Within HSE06 hybrid DFT, MoSnY$_{2}$O$_{8}$ (space group I$\bar{4}$) is found to have a calculated band gap of 4.16 eV.
InAlN2 (space group R-3m) was studied in r²SCAN0, where its calculated band gap equals 4.19 eV. Experiment gives Al0.5In0.5N (alloy, wurtzite, P63mc) an optical gap of 2.56 eV (film, sputtered on sapphire, degenerate n-type 10^20-10^21 cm-3, Burstein-Moss shifted).